When hexagonal BaSn₅ (#191) is calculated with WC (remark: doubtful), the density of states within about 0.2 eV of the Fermi level is 0.421 states/eV per atom.
When monoclinic C₂Ge₃PbSi₁₄ (#6) (+2% biaxial strain in the (100) plane) is calculated with r2SCAN meta-GGA, the volume is 20.0 Å³/atom.
When monoclinic GeLi₂S₄Sn (#8) is calculated with PET-OMat-S (machine-learned potential), the bulk modulus is 28 GPa.
When orthorhombic AuF₆I (#71) is calculated with optB88-vdW (remark: doubtful), the hole mass (harmonic mean over directions) is 0.416 m_e.
We ran DFT (PBEsol) on hexagonal Cu₂Sn (#194) and found that its volume is 15.4 Å³/atom.
When monoclinic F₄H₂InK₃ (#12) is calculated with r2SCAN meta-GGA, the calculated band gap is 5.72 eV.
When triclinic Br₆IRb (#2) is calculated with WC (remark: doubtful: it includes the strain energy of another functional's geometry), the formation energy is -0.69 eV/atom.
When monoclinic Al₃Cu₄ (#12) is calculated with HSE06 hybrid DFT, the calculated band gap is 0.00 eV. Experiment gives Al3Cu4 (monoclinic) a band gap of 0 eV (metallic, no gap).